DFT results

Calculations on the band of the Si-O stretch of OH bonded to Si (mixed with the motion of the slab's own bonds; one mode per cell) at the reacting site after the step O-H* + O-Hf(NEtMe)3* → (O)2Hf(NEtMe)2* + HNEtMe (earlier: Hf(NEtMe)4 binds at O-H and loses NEtMe as HNEtMe) on OH-terminated amorphous SiO2 (4.1 OH nm⁻²) (lateral cell size 1.5 nm²) with rev-vdW-DF2 (remark: not checked against measurements; one small patch, and a learned potential made the glass; the product may have lower forms; less sure, as it couples to atoms that were held) yield a per-cell infrared absorption intensity for light polarized normal to the surface of 8.8 km/mol.